| formula | symmetry | system | functional | remark | surface energy [J/m²] |
|---|---|---|---|---|---|
| (110) cubic AlF6K3 surface | Fm-3m | - | r²SCAN+rVV10 | perhaps lowered by a distortion | 0.5 |
| (011) orthorhombic O14Sb5Y surface | Pnma | - | r2SCAN | - | 0.5 |
| Ni7Sn8 | P2/m | (015) surface, no spin | r2SCAN | - | 1.1 |
| (131) orthorhombic B4CrHf surface | Cmmm | - | PBEsol | - | 2.7 |
| Ag3Al | P63/mmc | (30-31) surface | r2SCAN | - | 1.0 |
| (010) monoclinic Ba2O13Tm2Zn8 surface | Cm | - | r2SCAN | - | 1.2 |
| (70-71) rhombohedral MoV6 surface | R-3 | - | r2SCAN | - | 3.0 |
| ScAlO3 | R3c | (10-14) surface | r2SCAN | - | 1.8 |
| (321) Cr3Si-type AlNb3 surface | - | - | r2SCAN | - | 2.3 |
| Pd2SnSe3 | P-3m1 | (10-12) surface | r2SCAN | - | 0.4 |
| KC2O2N5 | P21/c | (11-1) surface | r2SCAN | perhaps lowered by a distortion | 0.1 |
| (010) triclinic CaH4O8P2 surface | P-1 | - | r²SCAN+rVV10 | may be polar | 0.6 |
| Rh5Pt2 | C2/m | (001) surface | r2SCAN | - | 2.6 |
| (11-20) rhombohedral GaInMgO4 surface | R3m | - | r2SCAN | - | 1.4 |
| (310) cubic BHfRh3 surface | Pm-3m | - | r2SCAN | - | 2.3 |
| As16S17 | P2 | (100) surface | r²SCAN+rVV10 | - | 0.1 |
| (20-21) hexagonal C2GaZr3 surface | P63/mmc | - | r2SCAN | - | 2.0 |
| (20-1) monoclinic Bi5Na4Sn2 surface | P2/m | - | r²SCAN+rVV10 | perhaps lowered by a distortion | 0.3 |
| (010) orthorhombic HfMoO4 surface | Cmmm | - | r2SCAN | - | 1.0 |
| LiMn2Ni9 | P4/mmm | (001) surface | r2SCAN | - | 1.9 |
| (10-17) rhombohedral GaMg2O6Sb surface | R3 | - | r2SCAN | may be polar | 1.6 |
| GdCr3(BO3)4 | R32 | (10-11) surface | r²SCAN+U | - | 1.1 |
| ZrTi2Ni | Cmcm | (001) surface, no spin | r2SCAN | - | 2.2 |
| (010) monoclinic C2V5 surface | C2/m | - | r2SCAN | - | 3.0 |